Calculated properties

harmonic transition-state theory on RPBE//rev-vdW-DF2 run on conversion of the ring species cyclo[C(CH)CHCHCHCH]* to cyclo[C(C)CHCHCHCH]* with release of H* onto Ir(111) finished: log10 of the forward rate constant in s⁻¹ (200 °C) = 7.1, log10 of the forward rate constant in s⁻¹ (300 °C) = 8.2, log10 of the forward rate constant in s⁻¹ (400 °C) = 9.0, log10 of the backward rate constant in s⁻¹ (300 °C, per site at unit coverages) = 7.7
harmonic transition-state theory on RPBE//rev-vdW-DF2 run on surface dissociation of OH* to H* + O* on Ru(0001) precovered by oxygen (7.9 atoms nm⁻²), simulation cell of 1.02 nm² in the surface plane finished: log10 of the forward rate constant in s⁻¹ (200 °C) = -0.3, log10 of the forward rate constant in s⁻¹ (300 °C) = 2.0, log10 of the forward rate constant in s⁻¹ (400 °C) = 3.6, log10 of the backward rate constant in s⁻¹ (300 °C, per site at unit coverages) = 2.8
harmonic transition-state theory on RPBE//rev-vdW-DF2 run on the reaction Al(N(CH3)2)2* → Al(N(CH3)2)* + N(CH3)2* on Al/Ni-terminated NiAl(110) finished: log10 of the forward rate constant in s⁻¹ (200 °C) = 4.3, log10 of the forward rate constant in s⁻¹ (300 °C) = 5.9, log10 of the forward rate constant in s⁻¹ (400 °C) = 7.1, log10 of the backward rate constant in s⁻¹ (300 °C, per site at unit coverages) = 9.0
harmonic transition-state theory on r²SCAN+rVV10//rev-vdW-DF2 run on decomposition of adsorbed RhO(acac) to adsorbed Rh(acac) and an adsorbed O atom on Rh(211), acac: acetylacetonate (remark: the same calculation in rev-vdW-DF2 missed its lab check on barriers; the slab's lower magnetic state isn't used) finished: log10 of the forward rate constant in s⁻¹ (200 °C) = 7.1, log10 of the forward rate constant in s⁻¹ (300 °C) = 8.1, log10 of the forward rate constant in s⁻¹ (400 °C) = 8.8, log10 of the backward rate constant in s⁻¹ (300 °C, per site at unit coverages) = 8.7
harmonic transition-state theory on optB88-vdW//rev-vdW-DF2 run on conversion of the ring species cyclo[C(CHC)CCCHCHCH]* to cyclo[C(CC)CCCHCHCH]* with release of H* onto Mo(321) (remark: the same calculation in rev-vdW-DF2 missed its lab check on barriers) finished: log10 of the forward rate constant in s⁻¹ (200 °C) = 3.4, log10 of the forward rate constant in s⁻¹ (300 °C) = 5.2, log10 of the forward rate constant in s⁻¹ (400 °C) = 6.4, log10 of the backward rate constant in s⁻¹ (300 °C, per site at unit coverages) = 2.5
harmonic transition-state theory on rev-vdW-DF2 run on reaction Ti(C6H6)* → Ti(cyclo[CCHCHCHCHCH])* + H* on Si-terminated C54-TiSi2(111) (remark: this method missed its lab check on barriers; the barrier may be too low, as DFT didn't follow the whole path) finished: log10 of the forward rate constant in s⁻¹ (200 °C) = -5.6, log10 of the forward rate constant in s⁻¹ (300 °C) = -2.5, log10 of the forward rate constant in s⁻¹ (400 °C) = -0.3, log10 of the backward rate constant in s⁻¹ (300 °C, per site at unit coverages) = 1.6
harmonic transition-state theory on optB88-vdW//rev-vdW-DF2 run on CH₃CH₂CH₃(ads) → CH₃CH₂CH₂(ads) + H(ads) on Si-terminated tetragonal MoSi₂(112) (remark: the same calculation in rev-vdW-DF2 missed its lab check on barriers) finished: log10 of the forward rate constant in s⁻¹ (200 °C) = -3.0, log10 of the forward rate constant in s⁻¹ (300 °C) = -0.4, log10 of the forward rate constant in s⁻¹ (400 °C) = 1.4, log10 of the backward rate constant in s⁻¹ (300 °C, per site at unit coverages) = -6.1, log10 of the reaction probability per collision from the gas (300 °C) = -12.3
harmonic transition-state theory on optB88-vdW//rev-vdW-DF2 run on the reaction cyclo[CCCHCHCH]* → CHCHCHCC* on Mo/N-terminated β-Mo2N(001) (remark: the same calculation in rev-vdW-DF2 missed its lab check on barriers) finished: log10 of the forward rate constant in s⁻¹ (200 °C) = 0.1, log10 of the forward rate constant in s⁻¹ (300 °C) = 2.4, log10 of the forward rate constant in s⁻¹ (400 °C) = 4.0, log10 of the backward rate constant in s⁻¹ (300 °C) = 1.9
harmonic transition-state theory on optB88-vdW//rev-vdW-DF2 run on the reaction NH2* + O* → NH* + OH* on Si-terminated IrSi(011) (axes b < a < c) (remark: the same calculation in rev-vdW-DF2 missed its lab check on barriers; a lower minimum lies just before the saddle) finished: log10 of the forward rate constant in s⁻¹ (200 °C, per site at unit coverages) = 11.5, log10 of the forward rate constant in s⁻¹ (300 °C, per site at unit coverages) = 11.5, log10 of the forward rate constant in s⁻¹ (400 °C, per site at unit coverages) = 11.6
harmonic transition-state theory on r²SCAN+rVV10//rev-vdW-DF2 run on the reaction NH* → H* + N* on Hf/N-terminated HfN(100) (remark: the same calculation in rev-vdW-DF2 missed its lab check on barriers; the program warned about an electronic state) finished: log10 of the forward rate constant in s⁻¹ (200 °C) = -8.7, log10 of the forward rate constant in s⁻¹ (300 °C) = -5.0, log10 of the forward rate constant in s⁻¹ (400 °C) = -2.4, log10 of the backward rate constant in s⁻¹ (300 °C, per site at unit coverages) = 1.3
harmonic transition-state theory on optB88-vdW//rev-vdW-DF2 run on *H₂O → *OH + *H over Cu(111) (remark: the same calculation in rev-vdW-DF2 missed its lab check on barriers) finished: log10 of the forward rate constant in s⁻¹ (200 °C) = 0.8, log10 of the forward rate constant in s⁻¹ (300 °C) = 2.8, log10 of the forward rate constant in s⁻¹ (400 °C) = 4.3, log10 of the backward rate constant in s⁻¹ (300 °C, per site at unit coverages) = 3.9, log10 of the reaction probability per collision from the gas (300 °C) = -9.1
harmonic transition-state theory on r²SCAN+rVV10//rev-vdW-DF2 run on elementary step AlI₂* + CuI* → AlI₃* + Cu* on Al-terminated θ-CuAl₂(001) (remark: the same calculation in rev-vdW-DF2 missed its lab check on barriers; the saddle is only one stage's, and another may be higher; DFT didn't follow the whole path) finished: log10 of the forward rate constant in s⁻¹ (200 °C, per site at unit coverages) = 5.5, log10 of the forward rate constant in s⁻¹ (300 °C, per site at unit coverages) = 6.6, log10 of the forward rate constant in s⁻¹ (400 °C, per site at unit coverages) = 7.5